Compound  Case  Functional  Remark  Result
aqueous conversion of [Bi(HSO4)(H2O)7]²⁺ (dodecahedral, singlet, ligand bound by 1 sulfuryl O, protonated at sulfuryl O) to [Bi(HSO4)(H2O)6]²⁺ (square antiprismatic, singlet, ligand bound by 2 sulfuryl O, protonated at sulfuryl O)  balanced by liquid water; ligand, in any protonation state: sulfate  LC-ωPBE-D3(BJ)/SMD//B3LYP-D4 with no outer waters  not checked against measurements  standard ΔG at 25 °C 4.2 kJ mol⁻¹
single nickel adatom on copper (100) subjected to 3% in-plane biaxial compression  -  GGA-PBEsol  not checked against measurements  hopping diffusion barrier E_hop along the lowest-barrier direction 0.760 eV; barrier for replacement of a surface-layer atom by the adatom (exchange process) 1.049 eV
O-vacancy defect near the interface of an amorphous ZrO2 film on amorphous Al2O3  1.9 Å deep in the a-Al2O3 layer measured from interface 1, bonded to 3 Al  HISS  one site in one model; includes a wider rearrangement of the stack; not converged with the cell's size; a lower structure may be missing; the same calculation in HSE06 missed its lab check  effective electron correlation energy, U_eff, of the defect in charge state +1 -3.30 eV
amorphous Al2O3 on bixbyite In2O3(001)  added W atom (bonded to 6 O at 1.77 to 2.52 Å; 1.0 Å into the bixbyite In2O3 from the interface) at W on In's site with added H (charge +3; spin moment 1 μB; at the interface) in a stack  HSE  one small model of the interface; includes a wider rearrangement of the stack  W IAO charge (ground state) 1.87 e
clean Ge(100)-p(2×2) surface with asymmetric dimers  C atom (in CH3; bonded to 3 H, and to Ge of the surface; one of 2 alike) of the adsorbed product of the step InMe2* → InMe* + Me* (earlier: InMe3 dissociates at its bond to Me), coverage = 0.78/nm2  PBEsol ΔSCF on r²SCAN+rVV10 geometries  its lab check passed, but had no case like this; the product may have lower forms  C 1s BE (vs. E_vac of the adsorbate-free surface, one-point calibration to experiment) 288.64 eV
In on Si's site near the interface of pseudomorphic Si0.75Ge0.25 on Si(001)  2.1 Å into the Si0.75Ge0.25 from interface 1, at a site bonded to 4 Si  r²SCAN  one site in one model; shallow levels aren't counted  charge state stable throughout the band gap of Si0.75Ge0.25 -1 e
hydroxylated monoclinic HfO2(-111), with 2.3 terminal OH and 2.3 bridging OH per nm²  surface Hf atom (bonded to 6 O, and to I of the adsorbate; 1.9 Å below the adsorbate-free surface's top heavy atom) beside intact adsorbed HI, coverage 0.76 per nm²  PBEsol ΔSCF on r²SCAN+rVV10 geometries  its lab check passed, but had no case like this; at best metastable, as a reacted form is lower; less sure for a transition metal in a compound  Hf 4f7/2 core-level shift with respect to the substrate line 0.14 eV
cleavage of the Si-C bond of SiF3-CH2Cl by water in aqueous solution, with SiF3-CH2Cl as a cluster model of a low-k film as made or after a plasma  neat H₂O, associative path, 3 added explicit H₂O  ωB97M-V/SMD//B3LYP-D4  this method missed its lab check; the change with temperature is unreliable  activation free energy at 80 °C (largest rise from the reactants or any earlier minimum) 143.9 kJ mol⁻¹; base-10 logarithm of the per-bond Eyring rate (s⁻¹) in neat water at 80 °C -8.4; activation free energy at 160 °C (largest rise from the reactants or any earlier minimum) 157.1 kJ mol⁻¹; base-10 logarithm of the per-bond Eyring rate (s⁻¹) in neat water at 160 °C -6.0
Cl-adsorbed Au(100) (θ = 5.9 Cl/nm², initially adsorbate-free surface)  1.34 nm^2 surface supercell  RPBE//r²SCAN+rVV10  r2SCAN+rVV10 missed its lab check on level shifts  surface work function 6.02 eV; work function change relative to the unmodified surface 1.17 eV
wurtzite GaN alloyed with Li and Nb at 16.7% and 16.7% of the cation sites, respectively  zero external stress, single Ga32Li8Nb8N48 SQS cell, concerted ferroelectric switching via layered hexagonal geometry  r²SCAN+rVV10  not checked against measurements; a structure has almost no gap, so the k-mesh may be too coarse  energy barrier for polarization reversal 174.1 meV per formula unit; energy of the switched state relative to the initial state, with the dopant sites unchanged -6.7 meV per formula unit
reaction CCC* → C2* + C* on Al/Cu-terminated η2-CuAl(001) (axes b < c < a)  -  harmonic transition-state theory on r²SCAN+rVV10//rev-vdW-DF2  the same calculation in rev-vdW-DF2 missed its lab check on barriers  200 °C forward rate constant, log10(k/s⁻¹) 1.6; 300 °C forward rate constant, log10(k/s⁻¹) 3.6; 400 °C forward rate constant, log10(k/s⁻¹) 5.1; log10 of the reverse rate coefficient in s⁻¹ per surface site at 300 °C, for unit coverages of the reacting species 2.3
bare monoclinic ZrO2(-111)  C atom (in C3H5O2; bonded to 2 O and C) of reacted EtCOOH (split into C3H5O2 (on Zr) and H (on O)), coverage 0.75 per nm²  r²SCAN ΔSCF on r²SCAN+rVV10 geometries  not checked against measurements; other products may be lower  initial-state part of the C 1s shift (relative to C bonded to 2 O and C in gaseous EtCOOH) 0.62 eV